Calculated properties

compound; symmetry; system; theory; highest spin magnetic moment among all atomic sites [Bohr magnetons]
ordered Hf0.6Zr0.4Se1.2Te0.8; P3m1; vanadium-for-Zr substitution (site 1 of 2), 1 of 6 replaced; HSE06+D3(BJ); 1.886